Calculated properties

* Mn_4 cluster on Ru(0001) with a 1/4 ML (2×2) O overlayer in hcp hollow sites, lowest form found, unreacted with the surface: RPBE (remark: the same calculation in r2SCAN+rVV10 missed its lab check; a larger cell may hold a lower, longer shape; rests on an intact structure that is metastable against reacting with the surface) energy per atom to break the cluster up completely into isolated adatoms on the surface 0.31 eV, dissociation energy for loss of one atom as an isolated adatom 0.42 eV, average binding energy per atom of the supported cluster, free-atom reference (positive = bound) 2.84 eV, splitting energy into 2-atom + 2-atom adsorbed clusters 0.47 eV
* low-cristobalite SiO2(101) (single-silanol coverage: 4.9 nm⁻²), band of the antisymmetric Hf-N stretch of N bonded to two C and Hf (mixed with the rock of CH3 bonded to N; bend of OH bonded to Hf and Si; one mode per cell) at the reacting site after the step B-O-H* + Hf(NMe2)4 → B-O-Hf(NMe2)3* + HNMe2 (earlier: BCl3 binds at O-H and loses Cl as HCl, then H2O replaces the grafted group's Cl with OH, releasing HCl (twice)), 1.6 nm² cell: rev-vdW-DF2 (remark: such values missed their lab check in r2SCAN+rVV10; the product may have lower forms) harmonic vibrational frequency 522 cm⁻¹
* pristine GaN(10-10), surface N atom (bonded to 3 Ga, and to Cl of the adsorbate; level with the adsorbate-free surface's top heavy atom) beside reacted Cl2 (split into Cl (on N) and Cl (on Ga)), coverage 1.01 per nm²: r²SCAN ΔSCF on r²SCAN+rVV10 geometries (remark: its lab check passed, but had no case like this; other products may be lower; less sure, as electrons probably drifted into a level that the hole pulls down) EB(N 1s) (adsorbate-free surface E_vac = 0, calibrated to one experimental line) 403.60 eV, ΔBE(N 1s) vs. the substrate peak 1.81 eV, final-state (screening) contribution to the N 1s binding energy shift from the substrate line 0.32 eV
* reactant complex of the gas-phase silylation ScCp2Cl + Si2H6 → Sc(SiH3)Cp2 + SiH3Cl, singlet: ωB97X-D3(BJ) r_Si–Cl (bond formed during the reaction) 3.28 Å, Mayer bond order (MBO) of the Si–Cl bond created during the reaction 0.05